formula, case, functional, remark, ¹¹⁵In NQCC (C_Q) [MHz], electric field gradient asymmetry parameter
am-InGaZnO4, "In atom (bonded to 5 O at 2.06 to 2.21 Å), defect-free, quenched sample 4", r²SCAN, "such values missed their lab check, which had only other elements; a learned potential made the glass", -127, 0.63